Simulation summary

1. wurtzite-structure Al₀.₆₇Sc₀.₃₃N with 4.17% of its cation sites occupied by Lu, stress-free, one quasi-random Al30Sc16Lu2N48 cell: LDA (remark: the same calculation in r2SCAN+rVV10 missed its lab check) piezoelectric coupling coefficient kt^2 29.3 %
2. a-InGaZnO₄, In atom (neighbours O at 2.02, 2.05, 2.06, 2.08 and 2.63 Å; nearest metal Ga at 3.14 Å), defect-free, quenched sample 7: r2SCAN (remark: not checked against measurements; a learned potential made the glass) ΔEB(In 1s, initial state) with respect to the pristine-film In average -0.33 eV
3. hydroxylated monoclinic HfO₂(1̄11) surface (2.3 terminal OH/nm², 2.3 bridging OH/nm²), surface Hf atom (bonded to 6 O and H; 1.9 Å below the adsorbate-free surface's top heavy atom) beside intact adsorbed B2H6, coverage 0.76 per nm²: r2SCAN+rVV10 (remark: at best metastable, as a reacted form is lower) minimum Hf–O bond length 2.00 Å, longest Hf–O bond length 2.24 Å, Hf-H bond distance 2.35 Å
4. NH₂_ads → NH_ads + H_ads on silicon-terminated CoSi₂(111): RPBE//rev-vdW-DF2 ETS − EIS, with the adsorbed reactant as initial state 1.52 eV
5. surface reaction MoO₂Cl₂(ads) + Al(ads) → MoO₂Cl(ads) + AlCl(ads) on Mo(111): r2SCAN+rVV10//rev-vdW-DF2 (remark: this method puts whole depositions too far uphill) reaction energy with each species adsorbed separately -0.26 eV
6. Cl-terminated Si(100)-(2×1), one Cl per surface dimer atom, reaction Cl* + aniline → NHPh* + HCl, 1.18 nm² cell, gas at 10 Pa: transition-state theory on r2SCAN+rVV10 (remark: this method missed its lab check on sticking probabilities; the saddle may be that of another motion) base-10 logarithm of the per-site net rate in s⁻¹ at 150 °C, assuming no competing reactions -6.5, base-10 logarithm of the per-site net rate in s⁻¹ at 250 °C, assuming no competing reactions -5.5, base-10 logarithm of the per-site net rate in s⁻¹ at 350 °C, assuming no competing reactions -4.8, base-10 logarithm of the per-site net rate in s⁻¹ at 450 °C, assuming no competing reactions -4.3
7. the gas-phase reaction Zr(CH2Ph)(NMe2)3 → Zr(NMe2)3 + CH2Ph: a collision-limit estimate on PBE0-D3(BJ) (remark: not checked against measurements) log10(k∞,max/s⁻¹) at 200 °C -9.7, log10(k∞,max/s⁻¹) at 300 °C -4.5, log10(k∞,max/s⁻¹) at 400 °C -0.8
8. vapor-phase elimination of atomic S from COS to give CO: ωB97M-V//ωB97X-D3(BJ) (remark: not checked against measurements) dissociation energy at 0 K 3.20 eV